Simulation summary

compound; symmetry; case; functional; result; experiment
Mg1 Mn3 S1 Se1 Te2; Pm; on the lattice of MgCd3SeSTe2; DFT-PBEsol; lowest optical phonon frequency at Γ (imaginary shown as negative) 43.73 cm⁻¹; -
Ba1 Cu1 O4; P-1; -; hybrid DFT (HSE06); lowest optical phonon frequency at Γ (imaginary shown as negative) 76.54 cm⁻¹; -
cubic BaF2; Fm-3m; +1.6% biaxial strain in the (110) plane; DFT (r2SCAN); "lowest optical phonon frequency at Γ (imaginary shown as negative) 170.9 cm⁻¹; lattice thermal conductivity at room temperature, averaged over x, y and z 6.014 W/(m·K); directionally averaged lattice thermal conductivity at room temperature without isotope scattering 6.027 W/(m·K)"; unstrained BaF2 (Fm-3m): thermal conductivity = 0.109 W/(cm K) (single crystal, 305 K)
C3 Pb1 Si3 Sn1; Pm; on the lattice of GeSi3C3Sn; DFT (r2SCAN); lowest optical phonon frequency at Γ (imaginary shown as negative) -60.03 cm⁻¹; -
ordered Ge0.5Si0.5O2; Cmmm; -; rigid-ion Morse (force field); lowest optical phonon frequency at Γ (imaginary shown as negative) 189.2 cm⁻¹; -
TlIn3H4O4; P1; -; MACE-MPA-0+D3(BJ) (machine-learned potential); lowest optical phonon frequency at Γ (imaginary shown as negative) 32.93 cm⁻¹; -
Cd3SnTe4; I-42m; on the lattice of Zn3SnTe4; DFT (r2SCAN); lowest optical phonon frequency at Γ (imaginary shown as negative) -42.92 cm⁻¹; -
chalcopyrite AgGaS2; I-42d; -; MACE-MPA-0 (machine-learned potential); lowest optical phonon frequency at Γ (imaginary shown as negative) 42.01 cm⁻¹; -